When interfacial Zr in the Cu(111)/SiO2(0001) coincidence interface (crystalline SiO2, α-quartz structure, O-terminated) (A = 0.66 nm² per solute, coincidence lattice of 4:1 surface meshes, azimuthal rotation 0°, SiO2 strained by 2.8% and 2.8%) is calculated with r2SCAN (remark: this method missed its lab check; an idealized interface, with no sites tried inside the SiO2; the fracture surfaces are metastable; the conductor would break within itself first; the bare oxygen-rich face may have a lower form), the Rice-Wang change in the work of separation per solute atom (negative if embrittling) (solute on the Cu fracture surface) is 3.65 eV and the change in the work of separation per area (solute on the Cu fracture surface) is 0.88 J/m².
When Si substituting for Al at the coincidence interface of Al-terminated θ-CuAl2(001) with TiN(001) (one solute atom per 0.72 nm², matched at 1:4 surface cells, rotated by 0°, TiN strained by 0.3% and 0.3%) is calculated with PBEsol (remark: the same calculation in r2SCAN missed its lab check; an idealized interface, with no sites tried inside the TiN), the Rice-Wang change in the work of separation per solute atom (negative if embrittling) (solute on the CuAl2 fracture surface) is -0.32 eV.
When Cl-doped Σ7 (321)[-111] symmetric tilt grain boundary in fcc Cu (A = 0.96 nm² per solute) is calculated with RPBE (remark: only its sign in r2SCAN was checked against measurements), the Rice-Wang change in the work of separation per solute atom (negative if embrittling) (solute left where the cleavage finds it) is -2.46 eV.
We ran r2SCAN on substitutional P on Si sites at the (112)[1-10] symmetric tilt grain boundary of C11b-WSi2 (A = 0.82 nm² per solute) (remark: not checked against measurements) and found that its Rice-Wang change in the work of separation per solute atom (negative if embrittling) (solute at its most stable site on either fracture surface) is -0.49 eV, its change in the work of separation per area (solute at its most stable site on either fracture surface) is -0.10 J/m² and its free-surface segregation energy from a substitutional site in bulk WSi2 (negative if bound) (solute at its most stable site on either fracture surface) is -1.40 eV.
When Si substituting for Al at the Σ3 (112)[1-10] symmetric tilt grain boundary in IrAl with the CsCl structure (A = 0.88 nm² per solute) is calculated with r2SCAN (remark: not checked against measurements), the Rice-Wang change in the work of separation per solute atom (negative if embrittling) (solute at its most stable site on either fracture surface) is -0.98 eV, the change in the work of separation per area (solute at its most stable site on either fracture surface) is -0.18 J/m² and the free-surface segregation energy from a substitutional site in bulk IrAl (negative if bound) (solute at its most stable site on either fracture surface) is -1.47 eV.
When interstitial C at the coincidence interface of NiAl(110) with Ru(0001) (one solute atom per 0.93 nm², matched at 8:15 surface cells, rotated by 30°, Ru strained by -0.2% and -2.2%) is calculated with RPBE (remark: the same calculation in r2SCAN missed its lab check; an idealized interface, with no sites tried inside the Ru; the conductor would break within itself first), the Rice-Wang change in the work of separation per solute atom (negative if embrittling) (solute on the Ru fracture surface) is -0.51 eV.
We ran PBEsol on interstitial H segregated to the (114)[1-10] STGB of C11b-structured MoSi2 (A = 0.81 nm² per solute) (remark: not checked against measurements; the fracture surfaces are metastable) and found that its Rice-Wang change in the work of separation per solute atom (negative if embrittling) (solute left where the cleavage finds it) is -0.17 eV.
We ran r2SCAN on Ag at the coincidence interface of Cu(111) with Ta-terminated rock-salt TaN(111) (one solute atom per 0.72 nm², matched at 13:9 surface cells, rotated by 13.9°, TaN strained by -2.3% and -2.3%) (remark: this method missed its lab check; an idealized interface, with no sites tried inside the TaN; the partner has distorted; the conductor would break within itself first) and found that its Rice-Wang change in the work of separation per solute atom (negative if embrittling) (solute on the Cu fracture surface) is -0.45 eV and its change in the work of separation per area (solute on the Cu fracture surface) is -0.10 J/m².